{"formula": "tetragonal BaPtGa₃", "sg": "I4mm, tetragonal", "xc": "AM05", "formation energy [eV per atom]": -0.64}
{"formula": "rhombohedral IrAlF₆", "sg": "R3̄, rhombohedral", "xc": "hybrid DFT (HSE06)", "formation energy [eV per atom]": -2.59}
{"formula": "cubic Ba₂MgH₆", "sg": "Fm3̄m, cubic", "xc": "optB88-vdW", "formation energy [eV per atom]": -0.66}
{"formula": "Ba3AsBr3", "sg": "Pm-3m", "xc": "r2SCAN+D3(BJ)", "formation energy [eV per atom]": -2.27}
{"formula": "TiVWSi6", "sg": "Fmm2", "xc": "hybrid DFT (HSE06)", "remark": "doubtful: it includes the strain energy of another functional's geometry", "formation energy [eV per atom]": -0.41}
{"formula": "tetragonal LaTaO₄", "sg": "P4/nbm, tetragonal", "xc": "MACE-MPA-0+D3(BJ) (machine-learned potential)", "formation energy [eV per atom]": -3.44}
{"formula": "Ag3PS4", "sg": "I-42m", "xc": "MS0", "formation energy [eV per atom]": -0.17}
{"formula": "orthorhombic ScTaB₄", "sg": "Immm, orthorhombic", "xc": "DFT (r2SCAN)", "formation energy [eV per atom]": -0.95}
{"formula": "rhombohedral PbSnTe₂", "sg": "R3̄m, rhombohedral", "xc": "BEEF-vdW", "formation energy [eV per atom]": -0.36}
{"formula": "cubic BeCd₃Te₄", "sg": "P4̄3m, cubic", "xc": "MACE-MPA-0+D3(BJ) (machine-learned potential)", "formation energy [eV per atom]": -0.30}
{"formula": "tetragonal Ba₄Sn₃O₁₀", "sg": "I4/mmm, tetragonal", "xc": "SOGGA", "formation energy [eV per atom]": -2.38}
{"formula": "monoclinic Ta₂NbSe₆H₃", "sg": "Cm, monoclinic", "xc": "r2SCAN+rVV10", "remark": "doubtful: it includes the strain energy of another functional's geometry", "formation energy [eV per atom]": -0.84}
{"formula": "orthorhombic Al₂Ga₄PAs₅", "sg": "Pmm2, orthorhombic", "xc": "AM05", "formation energy [eV per atom]": -0.36}
{"formula": "cubic Ca₂HgGe", "sg": "Fm3̄m, cubic", "xc": "TPSS", "formation energy [eV per atom]": -0.66}
{"formula": "tetragonal VCrSe₂", "sg": "P4̄m2, tetragonal", "xc": "vdW-DF-C09", "remark": "doubtful: it includes the strain energy of another functional's geometry", "formation energy [eV per atom]": -0.43}
{"formula": "orthorhombic WMo₂Pt", "sg": "Ama2, orthorhombic", "xc": "DFT (PBEsol)", "formation energy [eV per atom]": -0.10}
{"formula": "tetragonal YZrInAl", "sg": "P4mm, tetragonal", "xc": "DFT (PBEsol)", "formation energy [eV per atom]": -0.37}
{"formula": "tetragonal Al₂AsSb", "sg": "I4̄2d, tetragonal", "xc": "DFT (r2SCAN)", "formation energy [eV per atom]": -0.42}
{"formula": "Ba2MgSeO6", "sg": "Fm-3m", "xc": "hybrid DFT (HSE06)", "formation energy [eV per atom]": -2.06}
{"formula": "orthorhombic Ti₃Ru", "sg": "Cmcm, orthorhombic", "xc": "DFT (PBEsol)", "formation energy [eV per atom]": -0.37}
{"formula": "hexagonal Mg₂CdBN₃", "sg": "P6₃/mmc, hexagonal", "xc": "DFT (LDA)", "formation energy [eV per atom]": -0.67}
{"formula": "rhombohedral BaAu₂Ga", "sg": "R3̄m, rhombohedral", "xc": "hybrid DFT (HSE06)", "formation energy [eV per atom]": -0.56}
{"formula": "hexagonal La₃RhAl₃Sn₂", "sg": "P6̄2m, hexagonal", "xc": "hybrid DFT (HSE06)", "remark": "doubtful: it includes the strain energy of another functional's geometry", "formation energy [eV per atom]": -0.85}
{"formula": "W2Ru6Al3Ga", "sg": "I4mm", "xc": "DFT (LDA)", "remark": "doubtful: it includes the strain energy of another functional's geometry", "formation energy [eV per atom]": -0.42}
{"formula": "monoclinic Pd₅Ge", "sg": "C2/m, monoclinic", "xc": "BEEF-vdW", "formation energy [eV per atom]": -0.27}
{"formula": "Co4Al4SiGe3", "sg": "I4mm", "xc": "SevenNet-l3i5 (machine-learned potential)", "formation energy [eV per atom]": -0.41}
{"formula": "tetragonal NaFeSe₂", "sg": "I4̄m2, tetragonal", "xc": "hybrid DFT (HSE06)", "remark": "not the ground state; doubtful", "formation energy [eV per atom]": -0.60}
{"formula": "NiP2", "sg": "Pnnm", "xc": "DFT (r2SCAN)", "formation energy [eV per atom]": -0.44, "lab value": "NiP2 (C2/c): formation enthalpy -30.9 kcal/mol (298 K)"}
{"formula": "monoclinic Ta₅Ru", "sg": "C2/m, monoclinic", "xc": "hybrid DFT (HSE06)", "formation energy [eV per atom]": -0.29}
{"formula": "tetragonal ScRhCuSi₂", "sg": "I4̄m2, tetragonal", "xc": "PET-OMat-S (machine-learned potential)", "formation energy [eV per atom]": -0.73}
{"formula": "trigonal Ca₃NbSn₂O₉", "sg": "P3̄m1, trigonal", "xc": "AM05", "formation energy [eV per atom]": -2.28}
{"formula": "orthorhombic Cd₄SSe₂Te", "sg": "Amm2, orthorhombic", "xc": "DFT (PBEsol)", "formation energy [eV per atom]": -0.52}